DFT results

PBE gives the hcp cobalt metal (10-10) surface [#194] (6.5 Å film) an electron work function of 4.70 eV. When Co (P63/mmc) is measured, the work function is 4.97 eV (photoelectric).